Calculated properties

Q: What does r2SCAN+rVV10 on rescaled r2SCAN geometries give for a S$_\text{i}$ center in molybdenum hemicarbide (Mo$_2$C) in Pbcn, #60 (competing low-energy geometry, S_C plus the kicked-out C in an off-lattice position, S coordination: 6 Mo + 1 C, d(S–nearest ideal C site) = 0.47 Å) (remark: not checked against measurements; the lowest interstitial has a host atom off its site, which may take a high barrier to reach)?
A: The relative energy (above r2SCAN's most stable site, which has S next to 6 Mo, host C displaced off the lattice sites; without zero-point energy) is 0.03 eV.

Task: estimate the r2SCAN meta-GGA result for interstitial I in IrSi in Pnma (another low site, I takes a site of Si and pushes that atom out, I next to 6 Ir and 2 Si, host Si displaced off the lattice sites, 0.12 Å from the nearest ideal Si site) (remark: not checked against measurements; the lowest interstitial has a host atom off its site, which may take a high barrier to reach; the small cell strains the interstitial, raising its energy).
Answer: relative energy (above r2SCAN's most stable site, which has I next to 6 Ir and 3 Si, host Si displaced off the lattice sites; without zero-point energy) 0.07 eV

Q: What does r2SCAN+rVV10 on rescaled r2SCAN geometries give for a He$_\text{i}$ center in tantalum heminitride (Ta$_2$N) in P-31m, #162 (another low-energy site, He with 4 Ta and 3 N neighbors, 1.44 Å from the nearest ideal Ta lattice position) (remark: not checked against measurements)?
A: The relative energy (above r2SCAN's most stable site, which has He next to 3 Ta and 3 N; without zero-point energy) is 0.23 eV.

Task: estimate the RPBE on rescaled r2SCAN geometries result for an Ar$_\text{i}$ center in rhodium monosilicide (RhSi) in Pnma, #62 (competing low-energy geometry, Ar_Si plus the kicked-out Si in an off-lattice position, Ar coordination: 6 Rh + 1 Si, d(Ar–nearest ideal Si site) = 0.51 Å) (remark: not checked against measurements; the small cell strains the interstitial, raising its energy).
Answer: relative energy (above r2SCAN's most stable site, which has Ar next to 4 Rh and 3 Si, host Si displaced off the lattice sites; without zero-point energy) 0.22 eV

Q: What does r2SCAN+rVV10 on rescaled r2SCAN geometries give for an O$_\text{i}$ center in platinum dialuminide (PtAl$_2$) in Fm-3m, #225 (alternative low-energy O site with 3 Al neighbours, off-lattice Pt relaxation, 1.15 Å from the closest ideal Pt position) (remark: not checked against measurements; the lowest interstitial has a host atom off its site, which may take a high barrier to reach)?
A: The relative energy (above r2SCAN's most stable site, which has O next to 3 Al, host Pt displaced off the lattice sites; without zero-point energy) is 0.01 eV.

Q: What does PBEsol on rescaled r2SCAN geometries give for a Cl$_\text{i}$ center in hafnium diboride (HfB$_2$) in P6/mmm, #191 (another low-energy site, Cl with 1 B and 3 Hf neighbors, 1.28 Å from the nearest ideal B lattice position) (remark: not checked against measurements)?
A: The relative energy (above r2SCAN's most stable site, which has Cl next to 2 B; without zero-point energy) is 0.11 eV.

Q: What does PBEsol on rescaled r2SCAN geometries give for a He$_\text{i}$ center in titanium monoaluminide (TiAl) in P4/mmm, #123 (another low-energy site, He with 2 Ti and 2 Al neighbors, 1.57 Å from the nearest ideal Ti lattice position) (remark: not checked against measurements; run without spin, though r2SCAN would give the crystal moments)?
A: The relative energy (above r2SCAN's most stable site, which has He next to 1 Ti and 4 Al; without zero-point energy) is 0.05 eV.